First-principles data

otherwise H-covered Si(001)-2×1 with unrebonded SB steps, reaction PH3(g) → PH2* + H* (dissociative adsorption) at two neighbouring atoms of a step's edge (bare Si and bare Si), 4.73 nm² cell | rev-vdW-DF2//r²SCAN+rVV10 (remark: not checked against measurements) | E_ads of the unreacted molecule (negative = bound) -1.01 eV | reaction energy relative to the separated reactants -2.43 eV
SiO2(101) surface (α-cristobalite) bearing 4.9 OH/nm² as single silanols, reaction O-Hf(NEtMe)3* + HCOOH → O-Hf(NEtMe)2(O2CH)* + HNEtMe (co-reactant's ligand exchange; following O-H* + Hf(NEtMe)4 → O-Hf(NEtMe)3* + HNEtMe; the grafted Hf is bonded to one O and one OH of the surface), 1.63 nm² cell | HSE06-D3(BJ)//r²SCAN+rVV10 (remark: not checked against measurements) | E_ads of the unreacted molecule (negative = bound) -0.70 eV | energy of the separated products relative to the separated reactants, at the best site found -1.04 eV